First-principles data

r2SCAN gives ZrSn2O6 in P-31m a net moment of 0.00 μB/atom.

r2SCAN gives Li5Pt3B in P-62m a net moment of 0.00 μB/atom.

r2SCAN+rVV10 gives LiSrCuI4 in Pnma a net moment of 0.00 μB/atom.

r2SCAN gives LiPbSb in P4_2/mmc a net moment of 0.00 μB/atom.

r2SCAN gives PdCuH2 in P4/mmm a net moment of 0.00 μB/atom.

r2SCAN gives IrPtSnSb in P3m1 a net moment of 0.00 μB/atom.

r2SCAN predicts that BaTlIn2Pb in I-4m2 has a net moment of 0.00 μB/atom.

r2SCAN+rVV10 predicts that rock salt BaS has a net moment of 0.00 μB/atom.

r2SCAN+rVV10 gives Ac4SbTe7 in P-4m2 a net moment of 0.00 μB/atom.

PBE gives Na2LiSb in F-43m a net moment of 0.00 μB/atom.

PBE predicts that LaPt in Fm-3m has a net moment of 0.00 μB/atom.

HSE06 predicts that elpasolite Rb2NaYF6 has a net moment of 0.00 μB/atom.

r2SCAN+rVV10 predicts that Rb2ZnS2 in Ibam has a net moment of 0.00 μB/atom.

r2SCAN predicts that Y3Ir2 in R-3 has a net moment of 0.00 μB/atom.

r2SCAN gives ScPtGa5 in P4/mmm a net moment of 0.00 μB/atom.

r2SCAN gives Cu3PSe3S in Pmn2_1 a net moment of 0.00 μB/atom.